Calculated properties

We ran rVV10 on SnS2 [R-3m] and found that its highest Γ-point phonon frequency of the simulation cell is 316.1 cm-1.
We ran r²SCAN+D3(BJ) on Hf2H4Se3S [Cm] (remark: doubtful: the differences between the cells may be largely numerical noise or rounding) and found that its highest Γ-point phonon frequency of the simulation cell is 4357 cm-1.
We ran HSE06 on KMgBi [P4/nmm] and found that its highest Γ-point phonon frequency of the simulation cell is 252.6 cm-1.
When LaCuAlGa2 [Fmm2] is calculated with MACE-MPA-0 (machine-learned potential), the highest Γ-point phonon frequency of the simulation cell is 288.9 cm-1 and the energy of mixing ΔE_mix (reference states: LaCuGa3 and LaCuAl3, both in space group I4mm) is 23.62 meV atom⁻¹.